Calculations on K2TiN2 (P-3m1) with PET-MAD-S 1.6 (machine-learned potential) (remark: without LO-TO splitting) yield a highest Γ-point phonon frequency of 596 cm-1.

Calculations on Zn<sub>2</sub>Hg<sub>2</sub>SSe<sub>3</sub> (P3m1) with PBEsol (remark: without LO-TO splitting) yield a highest Γ-point phonon frequency of 304 cm-1.

Calculations on Ba3CaSi2O9 (P-3m1) with MACE-MPA-0 (machine-learned potential) (remark: without LO-TO splitting) yield a highest Γ-point phonon frequency of 741 cm-1.

With PET-OMat-S (machine-learned potential), we obtain for Ta3SnSi (Cmmm) (remark: without LO-TO splitting) a highest Γ-point phonon frequency of 424 cm-1.

With PBEsol, we obtain for TiNi<sub>5</sub> (C2/m) (remark: without LO-TO splitting) a highest Γ-point phonon frequency of 285 cm-1.

Calculations on Ta<sub>3</sub>Cu<sub>2</sub>Al<sub>4</sub> (C2/m) with PET-OMAD-S (machine-learned potential) (remark: without LO-TO splitting) yield a highest Γ-point phonon frequency of 436 cm-1.

With SevenNet-0 (machine-learned potential), we obtain for NbSi2C3 (P3m1) (remark: without LO-TO splitting) a highest Γ-point phonon frequency of 835 cm-1.

Calculations on ordered Cd<sub>0.5</sub>Zn<sub>0.5</sub>Se (P3m1) with Stillinger-Weber (force field) (remark: without LO-TO splitting) yield a highest Γ-point phonon frequency of 318 cm-1.